Simulation summary

crystal, space group, system, method, remark, result, lab value
YIn3N4, Pm-3m, "oxygen replacing nitrogen (ON) (next to 4 In and 2 Y), 1 of 16 replaced", DFT (LDA), -, substitutional energy -3.27 eV, -
Sb2Se2Te, R-3m, "neutral selenium antisite on the tellurium site (SeTe), supercell size: 35 atoms", PBE+D3(BJ), -, average displacement of first-nearest-neighbor atoms away from the defect site -0.086 Å; max. displacement of host atoms 0.097 Å, -
In2AlGaSb3As, P1, "tin replacing indium (SnIn) (next to 1 As and 3 Sb), 1 of 8 replaced", DFT (LDA), doubtful: it includes the strain energy of another functional's geometry, substitutional energy 0.71 eV, -
C15b Laves phase MgCu4Sn, -, "neutral tin monovacancy (VSn), 24-atom cell, μ_i = μ_i(pure element)", DFT (LDA), doubtful: it includes the strain energy of another functional's geometry, formation energy 2.33 eV, -
wurtzite AlAs, -, "(11-20) facet, 12.0 Å thin film", hybrid DFT (HSE06), -, CBM depth below vacuum 3.63 eV, AlAs (F-43m): electron affinity 3.5 eV (approximate value)
SnIn2GeO6, R3, -, DFT (PBE), -, enthalpy of formation -1.34 eV atom⁻¹, -
W3Mo, Cmmm, "(010) facet, 8.9 Å thin film", WC, doubtful: it includes the strain energy of another functional's geometry, γ_surf 3.48 J m⁻², -
Zn3SiSe, P3m1, -, rev-vdW-DF2, -, average DOS within approximately ±0.2 eV of the Fermi level 0.220 states/eV per atom, -
tetragonal WSi2, -, -1.2% biaxial strain in the (001) plane, rev-vdW-DF2, -, average DOS within approximately ±0.4 eV of the Fermi level 0.142 states/eV per atom, -
InGa4P2As3, R3m, -, SevenNet-0+D3(BJ) (machine-learned potential), -, elastic stiffness constant C44 21.17 GPa; polycrystalline Poisson's ratio ν (Hill average) 0.334; empirical-model Hv 3.766 GPa, -
TiNiS2, Imm2, "(010) facet, 11.2 Å thin film", DFT (r2SCAN), -, average DOS within approximately ±0.2 eV of the Fermi level 0.514 states/eV per atom, -
PtSnMoSe6, R3, "2D slab, 2 ML", rev-vdW-DF2, "doubtful: the cells may differ in a second way, such as a distortion that only some of them made, so their differences needn't come from the stated change", average electron effective mass 0.86 m0, -